Crystal, Symmetry, System, Method, Remark, Result
Ca2MnBr6, -, "neutral Mn-on-Ca antisite in a sheet, 27-atom cell", DFT (PBEsol), -, net spin moment of the cell 20 μB; largest spin moment on one atom 4.507 μB
Hf2VTe6, P-1, "In substituting for V, 1 in 4", rVV10, -, substitution energy 0.49 eV
Pd7Te, Fm-3m, -, DFT (r2SCAN), -, density of states within about 0.4 eV of the Fermi level 1.209 states/eV per atom
alpha-boron, -, "(10-11) surface, 8.0 Å film", hybrid DFT (HSE06), doubtful: it includes the strain energy of another functional's geometry, surface energy 2.64 J/m²
Hf6CN, P-31c, -, vdW-DF3-opt2, -, density of states within about 0.4 eV of the Fermi level 0.755 states/eV per atom
Cd7HgS6Se2, P3m1, "point defect Te_Se (next to 1 Cd and 3 Hg), 1 in 6", hybrid DFT (HSE06), -, calculated widest gap near the Fermi level 0.925 eV; calculated gap between filled and empty levels 0.925 eV
Cd2SnSiP4, I-4, "(100) surface, 11.5 Å film", HISS, -, calculated band gap 1.71 eV
delafossite silver indium oxide, R-3m, "point defect Cr_Ag, 25% Cr", LDA+U, "doubtful: the moment doesn't fit the electron count, so bands are partly filled on this k-mesh", calculated gap between filled and empty levels 0.000 eV